Calculated properties

Calculations on an interstitial Mn atom (Mn(i)) in diamond-cubic Ge (at the measured lattice, charge +1, spin 2, about C3v symmetry, nucleus: Ge with 4 Ge at 2.45 to 2.53 Å and 1 Mn at 2.46 Å, 2.46 Å from the atom with the most spin) with HSE06 hybrid DFT (remark: the isotropic part lacks core polarization) yield a germanium-73 hyperfine tensor eigenvalue closest to zero of 8.06 MHz, a ⁷³Ge A-tensor principal component (second largest in magnitude) of 8.06 MHz and a principal component of A(⁷³Ge) with the largest absolute value of 10.8 MHz. With r2SCAN meta-GGA, we obtain for Zr diffusion along the coincidence interface of Cu(111) with Ta-terminated WC-type TaN(0001) (4:3 coincidence cell, rotation angle 30°, TaN strained by -0.6% and -0.6%) (remark: this method missed its lab check; an idealized interface) a migration energy of the Zr–vacancy pair on Cu sites along [-101] of 0.75 eV and a migration energy of the Zr–vacancy pair on Cu sites along [1-21] of 0.75 eV. Calculations on vacancy-mediated Fe diffusion in Al1 Os1 [Pm-3m, No. 221] (occupying the Os lattice site, associated with a missing Os atom) with PBEsol on r2SCAN geometries (remark: the same calculation in r2SCAN missed its lab check; an upper bound) yield an activation energy of diffusion at a fixed vacancy concentration of 2.78 eV. With HSE06 hybrid DFT, we obtain for a Mg–Ti defect pair (Mg(Al)–Ti(Al)) in wurtzite AlN (charge -1, spin 1/2, about Cs symmetry, nucleus: Mg with 4 N at 2.01 to 2.07 Å, part of the defect, 3.0 Å from the atom with the most spin) a ²⁵Mg NQCC of 6.02 MHz, a quadrupolar asymmetry parameter ηQ of 0.32 and a Voronoi atomic spin population ρ of 0.003 electrons. With LAK on r2SCAN geometries, we obtain for a Zn atom (bonded to 3 O and 1 H; to 4 O without the defect; 1.84 Å from the defect) at an O vacancy holding one H (charge +1; as H on metal; the missing O was bonded to 2 In and 2 Zn; nearest metals Zn at 1.9 Å, Zn at 2.2 Å, In at 2.4 Å, In at 2.4 Å and Zn at 3.1 Å) in amorphous In-Zn oxide (In:Zn = 1:3) (remark: such values missed their lab check; a learned potential made the glass; the sign means little, as η is near 1) a ⁶⁷Zn quadrupole coupling constant (C_Q) of 22.1 MHz. Calculations on a Cd–Ga defect pair (Cd(Ga)–Ga(i)) in wurtzite GaN (+1 charge state, S = 1/2, symmetry close to Cs) with DD-PBE0 on HSE06 geometries (remark: this charge is never the stable one) yield a net spin magnetization summed over all Cd sites of 0.02 electrons, a net spin magnetization summed over all Ga sites of 0.41 electrons and a net spin magnetization summed over all N sites of 0.57 electrons. With transition-state theory on r2SCAN+rVV10, we obtain for the etch step HF(g) → F (on 1 Zn) + H (on 1 S), with the surface's Zn-S parted (HF splitting its H-F bond, starting over Zn and S) on bare zinc-blende ZnS(110) (1.22 nm² slab cell) (remark: not checked against measurements) a log10 of the reaction rate per free site (s⁻¹) from the gas at 1 Torr and 250 °C of 0.8, a log10 of the reaction rate per free site (s⁻¹) from the gas at 1 Torr and 600 °C of 1.7, a common logarithm of the elementary-step rate constant in s⁻¹ at 25 °C, referenced to the adsorbed state of -1.1, a common logarithm of the elementary-step rate constant in s⁻¹ at 250 °C, referenced to the adsorbed state of 4.8 and a common logarithm of the elementary-step rate constant in s⁻¹ at 600 °C, referenced to the adsorbed state of 7.9. With optB86b-vdW, we obtain for a bilayer of HfSSe (Se-Hf-S from the bottom) on SnS2 in AbC CbA stacking (sites lettered from the bottom, anions in capitals, strained to a common lattice) (remark: not checked against measurements) an electrostatic potential jump from the vacuum below to the vacuum above of -44.2 mV. With HSE06-D3(BJ) on r2SCAN+rVV10 geometries, we obtain for a bilayer of GaSe-type GaInSe2 (Se-Ga-In-Se from the bottom) midway between AbbA BccB and AbbA CaaC stacking (registry given bottom first, anions in caps) (remark: not checked against measurements) an electrostatic potential jump from the vacuum below to the vacuum above of -489.4 mV. With r2SCAN+rVV10, we obtain for CO2 adsorbed on bare In0.5Ga0.5As(110) (coverage 0.69 per nm², intact) (remark: this method missed its lab check; the alloy is an ordered stand-in) an adsorption energy (negative if bound) of -0.35 eV. With r2SCAN with semicore states, we obtain for an O atom (bonded to 3 Zn at 1.90 to 1.91 Å) in amorphous GaZnO_x (Ga/Zn = 1/2) (quenched sample no. 3, free of defects) (remark: such values missed their lab check; a learned potential made the glass) a ¹⁷O NMR quadrupolar coupling parameter C_Q of 4.12 MHz. Calculations on a C atom (bonded to 2 H and C, and to 3 W of the surface) of intact adsorbed C2H4 on uncovered (110) face of tungsten (adsorbed at a surface density of 0.88 × 10¹⁴ per cm²) with PBEsol ΔSCF on r2SCAN+rVV10 geometries (remark: not checked against measurements) yield a C 1s CLS (reference: C bonded to 2 H and C in C2H4 gas, adsorbate-free surface WF added) of -1.30 eV. Calculations on an O atom (bonded to 2 In and 1 Ga; 3.40 Å from the defect) at interstitial H (charge -1; as H on metal; nearest metals In at 1.7 Å, Ga at 2.6 Å, In at 2.8 Å, In at 3.0 Å and In at 3.4 Å) in amorphous InGaO_x (In/Ga = 2/1) with r2SCAN meta-GGA (remark: not checked against measurements; a learned potential made the glass; usually not the lowest form at this charge; includes a lasting rearrangement of the glass; without the cell's charged background, about 0.2 eV higher per unit of positive charge; with the core hole its sign may differ) yield an initial-state O 1s binding energy relative to the average for oxygen in the defect-free film of 0.10 eV and an initial-state oxygen 1s core-electron binding energy minus that of the same atom without the defect of 0.07 eV. With a mean-field microkinetic model on r2SCAN+rVV10//rev-vdW-DF2 (worse than guessing on published processes), we obtain for ABC-type thermal ALD of CoSi2 on CoSi2(110) with mixed Co/Si termination (A = Co(tmeda)Cl2, B = Si2Cl6, C = H2) (doses: 10 Pa for 2 s then 100 Pa for 10 s then 100 Pa for 10 s, with 5 s purges, tmeda: tetramethylethylenediamine) (remark: this model missed its lab check; growth from the precursor alone may be false; the model has no sink for the precursor's carbon, so any that stays limits growth; self-limited growth, off the film's composition) a net growth per cycle of cobalt at a deposition temperature of 400 °C of 3.3 atoms/nm² and a net growth per cycle of silicon at a deposition temperature of 400 °C of 3.4 atoms/nm². With r2SCAN molecular dynamics, we obtain for the recoil ejection of F from the surface of Cl-terminated Si(111) (initially one Cl per surface Si) with 2.6 Cl atoms per nm² replaced by F (6.708 eV F recoil perpendicular to and away from the surface, site 0.45 Å below the outermost atom, 1 F–Si surface bond, cell area 1.15 nm², 0 K, one run) a F height change z(6.86 fs) − z(0) of 0.53 Å, a F height change z(15.3 fs) − z(0) of 1.06 Å, a F height change z(24.26 fs) − z(0) of 1.50 Å, a F height change z(38.11 fs) − z(0) of 2.03 Å and a F height change z(55.44 fs) − z(0) of 2.56 Å. With HSE06 on r2SCAN geometries, we obtain for an O atom (bonded to 3 Ga; 3.19 Å from the defect) at interstitial H (charge +1; as a hydroxyl; nearest metals Ga at 2.3 Å, Ga at 2.5 Å, Ga at 2.6 Å, Ga at 2.7 Å and Ga at 2.9 Å) in amorphous In-Ga oxide (In:Ga = 1:5) (remark: such values missed their lab check; a learned potential made the glass) a ¹⁷O NMR quadrupolar coupling parameter C_Q of 5.27 MHz.